Simulation summary

detailed balance with unit sticking on r2SCAN+rVV10//rev-vdW-DF2 gives Al(CH$_{3}$)$_{2}$F on Al/Ir-terminated IrAl(110) (remark: the same calculation in rev-vdW-DF2 missed its lab check on binding energies) a log10(k$_{d}$/s⁻¹) for desorption at 200 °C of -6.1, a log10(k$_{d}$/s⁻¹) for desorption at 300 °C of -1.8 and a log10(k$_{d}$/s⁻¹) for desorption at 400 °C of 1.2. harmonic transition-state theory on rev-vdW-DF2 predicts that the reaction Ir(CH$_{2}$CHCH$_{2}$)* + H* → Ir* + CH$_{3}$CHCH$_{2}$* on Ir(211) (remark: this method missed its lab check on barriers; only an estimate, as no saddle converged) has a lg(k$_{f}$/s⁻¹) at 200 °C, site-normalised, unit coverages of 2.6, a lg(k$_{f}$/s⁻¹) at 300 °C, site-normalised, unit coverages of 4.4, a lg(k$_{f}$/s⁻¹) at 400 °C, site-normalised, unit coverages of 5.6 and a log10(k$_{rev}$/s⁻¹) at 300 °C, per site at unit coverages of 10.1. PBEsol on r2SCAN geometries gives copper diffusion via vacancies in Ta$_{4}$N$_{3}$ (space group #139) (atomically ordered alloy, impurity substituting for tantalum and paired with a vacant tantalum site) (remark: not checked against measurements) a solute–vacancy binding energy (positive = attractive) of 0.32 eV. RPBE//r2SCAN+rVV10 gives the reaction CuCl(PF3)* → CuCl(PF3)(g) at the added Cu atom (originally bonded to 3 Cu) on Cu(111) + adatom (1.37 nm² surface cell) (remark: not checked against measurements) an energy to desorb the etch product of 0.50 eV. r²SCAN gives a random zinc-blende GaAs0.75P0.25 alloy a unit-cell edge length a of 5.611 angstrom, a mean first-neighbor As-Ga distance of 2.447 angstrom and a mean first-neighbor Ga-P distance of 2.379 angstrom. r2SCAN with a full core hole predicts that an O atom (of a hydroxyl; neighbours Zn at 2.02 Å (which has 4 O), In at 2.13 Å (5 O), In at 2.38 Å (5 O); H at 0.970 Å; 0.97 Å from the defect) at interstitial H (charge +1; as a hydroxyl; nearest metals Zn at 2.5 Å, In at 2.5 Å, Zn at 2.7 Å, In at 2.8 Å and Ga at 3.5 Å) in non-crystalline In–Ga–Zn oxide with [In]:[Ga]:[Zn] = 3:1:2 (convolved with a 1 eV broadening function, energies calibrated on the observed peak of ZnO) (remark: not checked against measurements; a learned potential made the glass; includes a lasting rearrangement of the glass) has a maximum cross-section σ$_{max}$ of the 1st of 4 O K-edge absorption peaks of 1.79 Mb, an absolute height of the 2nd of 4 peaks in the oxygen K-edge absorption spectrum of 0.59 Mb, an absolute height of the 3rd of 4 oxygen K-edge absorption peaks of 0.64 Mb and an O K-edge NEXAFS peak height (absolute cross section, 4th of 4 peaks) of 0.46 Mb. r2SCAN+rVV10 predicts that a top La atom (originally bonded to 8 Cl) carrying 2 OiPr (the surface has 2 Cl fewer) on LaCl3(10-10) (1.96 nm² cell) has a Bader charge of the La atom of 2.18 e, a total Bader charge of the ligands of -1.38 e, a displacement of the La atom toward the vacuum of 0.03 angstrom, a smallest bond length linking the lanthanum atom to the surface of 2.91 angstrom and a remaining surface coordination of the La atom, ligands excluded of 6. LAK on r2SCAN geometries gives an In atom (bonded to 6 O; 2.65 Å from the defect) at interstitial H (charge -1; as a hydroxyl; nearest metals Zn at 2.6 Å, In at 2.7 Å, In at 2.7 Å, In at 2.7 Å and In at 2.9 Å) in a-InGaZnO$_{4}$ (cooling rate 270 K/ps) (remark: such values missed their lab check, which had only other elements; a learned potential made the glass; it may ionize in a larger cell; metals trap two of the electrons, and in HSE06 such forms are almost never as stable as charge +1) a ¹¹⁵In quadrupolar coupling constant C_Q of -152 MHz.